DFT results

r2SCAN+rVV10 gives BiCaClS2 (Pnma) a density of 4.52 g/cm³ and a cohesive energy of 4.00 eV/atom. HSE06 gives Ba3In2O6 (I4/mmm) a formation energy of -2.20 eV/atom. r2SCAN+U gives Na2MnScO3F (R3m) a formation energy of -2.81 eV/atom. GW (G₀W₀@HSE06) predicts that CsKTe2Zn (I4mm) (start: HSE06) has a calculated band gap of 3.71 eV. HSE06 gives AsB2Sb (I-42d) a formation energy of 0.13 eV/atom. r²SCAN gives quaternary Heusler CoFeMnSi a mass that the first step takes up as F2 of 2.4 %. r2SCAN+rVV10 predicts that Bi2Se3 (Fddd) has a magnetic moment of 0.00 μB/atom. HSE06+D3 gives BI3 (P63/mmc) a calculated least direct gap of 2.70 eV, a density of 3.46 g/cm³ and an energy above competing phases of 96 meV/atom. Experiment gives BI3 (P63/m) a density of 3.96 g/cm³ (298 K). r²SCAN predicts that RbOsO3 (P63/mmc) has a formation energy of -1.43 eV/atom. PBEsol+DMFT at 600 K predicts that CrLi2O3 (C2/c) (double counting: following, kelvin: 600) has a magnetic ions' share of the states at the poorer edge of that gap of 66 %. GGA-PBEsol gives SSbU (P4/nmm) a density of 9.91 g/cm³ and a states at Fermi level of 1.98 per eV per atom. r²SCAN predicts that CaNaO3Sc (C2/m) has a bulk modulus of 123 GPa. HSEsol predicts that Au3CsS2 (P-3m1) has a formation energy of -0.52 eV/atom. r²SCAN gives Ga4MnPt (P42/mmc) a magnetic moment of 0.00 μB/atom. GGA-PBE gives Al2CsI7 (I41) a density of 2.30 g/cm³, an energy above competing phases of 10 meV/atom and a cohesive energy of 2.57 eV/atom. r2SCAN+U+rVV10 predicts that Cs3Fe2Cl9 (P-3m1) has a formation energy of -1.67 eV/atom.